First-principles data

AlOCl (Pmmn, No. 59), orbitals: Al Cl O by r2SCAN+D4 → computed offset of the lowest direct gap above the band gap E_g in a free-standing single layer 0.28 eV, isolated-layer ionization energy IE (work function if metallic) 8.22 eV, work function difference ΔΦ between the two faces of a free-standing layer 0.00 eV, computed E_g(monolayer) − E_g(bulk) 0.19 eV, net magnetic moment per unit area of a freestanding monolayer 0 μB per nm²